First-principles data

Mg4CuIn (space group C2/c), (010) surface, 12.4 Å film by r²SCAN -> density of states N(E) averaged over approximately E_F ± 0.2 eV 0.395 states/eV per atom
La6In2O (space group #225), neutral V_In, 36-atom supercell, elemental reference states by HSE (remark: doubtful: it includes the strain energy of another functional's geometry) -> formation energy E_f 3.45 eV
IrNi3Ge2 (space group Pmc21), Al substituting for Ge (next to 4 Ir and 5 Ni), 1 in 8 by r²SCAN -> density of states N(E) averaged over approximately E_F ± 0.4 eV 0.459 states/eV per atom
V2RhC (11-20) surface (space group #194), thickness t = 4.2 Å by HSE -> density of states N(E) averaged over approximately E_F ± 0.2 eV 0.501 states/eV per atom
ordered GeSb2S1.5Te2.5 (space group #8), Cu_Ge (site 2 of 2), 1/6 substitution by DFT-LDA -> calculated E_LUMO − E_HOMO 0.000 eV
Sn3Ge3Si8 (space group #160), H_Ge (site 3 of 3), 1/9 substitution by r2SCAN+rVV10 -> substitution energy E_sub 1.97 eV
HfTi6SiC4 (space group P-6m2), Ag substituting for Ti (site 2 of 3), 1 in 24 by r²SCAN -> substitution energy E_sub 3.16 eV
Th5Pb3 (space group #193), Y_Th (8-fold site), 1/20 substitution by r2SCAN+SOC -> density of states N(E) averaged over approximately E_F ± 0.4 eV 0.798 states/eV per atom
La3BiIn4O12 (space group #6) by MACE-MPA-0 (machine-learned potential) -> heat of formation -2.39 eV/atom
Al3InO4 (space group Amm2) by MACE-MPA-0+D3(BJ) (machine-learned potential) -> highest Γ-point phonon frequency of the simulation cell 675.9 cm-1
MgCd3Zn2S6 (space group #8) by MS1 -> calculated bandgap 2.12 eV
Au2LiPO4 (space group I-4) by r²SCAN -> heat of formation -1.35 eV/atom
ordered Zr0.375Ti0.625N (space group #166), C_N (site 3 of 4), 12.5% C doping by r²SCAN -> lattice parameter a 3.105 angstrom, c 60.65 angstrom, average distance from the impurity site to the 6 nearest atoms 2.153 angstrom, change in average atomic volume 0.945 %
CuAl2O4 (space group #70) by r²SCAN (remark: doubtful: it relaxed to a cell whose proportions differ from the given one's by over 8%) -> density of states N(E) averaged over approximately E_F ± 0.4 eV 0.125 states/eV per atom, spin polarization around the Fermi energy -92.16 %, highest spin magnetic moment among all atomic sites 0.715 μ_B
NaYSSe (space group #160), I_Se, 1/7 substitution by HSE (remark: doubtful: it includes the strain energy of another functional's geometry) -> substitution energy E_sub 1.93 eV
Sc3ZnC (space group #63) by GGA-PBEsol -> bulk modulus B 84 GPa
Cs2TeCl4Br2 (space group #139), neutral Br_Cl, 36-atom supercell, elemental reference states by r2SCAN+D4 -> formation energy E_f 0.26 eV
InGa2P3 (space group #5) by DD-r2SCANH -> calculated maximum gap around the Fermi energy 2.272 eV, calculated E_LUMO − E_HOMO 2.272 eV
Au2Ag5Al (space group #55), neutral V_Au, 32-atom supercell, elemental reference states by r2SCAN+D3(BJ) -> formation energy E_f 1.24 eV
Ag3AsSe4 (space group #31) by PET-MAD-S 1.6 (machine-learned potential) -> elastic Debye temperature θ_D 159.0 K
K2NaNbO4 (space group #82), Sr_K (site 2 of 2), 1/10 substitution by GGA-PBEsol -> lattice parameter a 5.588 angstrom, c 9.851 angstrom, average distance from the impurity site to the 4 nearest atoms 2.427 angstrom, change in average atomic volume 1.535 %
MgAgCl3 (001) surface (space group #11), thickness t = 17.7 Å by BEEF-vdW -> calculated direct band gap 2.742 eV
ordered W0.75Mo0.25S2 (space group #187) by r2SCAN+D3(BJ) -> lattice parameter a 3.169 angstrom, c 24.75 angstrom
Ir3Ge (101) surface (space group #140), thickness t = 6.6 Å by TM -> work function 4.94 eV